According to HSE06+BSE, low quartz (SiO₂) ([112̄0]–[0001] shear strain: +1.2%) has a binding energy of the lowest direct exciton of 1.236 eV, a reflectance at 589 nm of 5.257 % and a refractive index at 589 nm of 1.595. In the lab, unstrained SiO2 (quartz, P3121) shows a refractive index of 1.553 (at 589.3 nm, 293 K). In the lab, unstrained SiO2 (α-quartz, P3121) shows an exciton binding energy of 0.6 eV (single crystal, approximate, absorption edge minus first exciton peak).
At the r²SCAN level, GaTeS in P2₁/c (remark: doubtful: two programs disagree under PBEsol) shows a lattice constant c of 7.698 Å.
According to PET-OMat-S (machine-learned potential), CoPd3Ge2 in P3m1 has a shear modulus (Hill average) of 24.12 GPa, a Young's modulus (Hill average) of 68.36 GPa, an elastic constant C11 of 201.8 GPa, an elastic constant C12 of 175.1 GPa, an elastic constant C13 of 108.9 GPa and an elastic constant C33 of 134.3 GPa.
At the r²SCAN level, Sr₂Ca₂Sb₂Se in I4/mmm shows a volume of 35.0 Å³ per atom.
At the PBEsol level, Y₂ScGaN₄ in Cmmm shows a bulk modulus of 173 GPa.
At the HSE06 level, CsMgP in P4/nmm shows a density of 3.527 g/cm³, a mean distance to the nearest neighbour of 2.955 Å, a lattice constant a of 4.508 Å, a lattice constant c of 8.719 Å and a mean distance from the Mg site to its 4 nearest neighbours of 2.640 Å.
According to LDA, Fe₂AsI in R3m (at 4.5 GPa) has a density of states within about 0.2 eV of the Fermi level of 1.072 states/eV per atom, a mean Fermi velocity of 1.521 10⁵ m/s, a spin polarisation near the Fermi level of 28.63 % and a largest spin moment on one atom of 1.845 μB.
At the PBEsol level, TlVN₂ in Fd3̄m shows a theoretical band gap of 0.61 eV.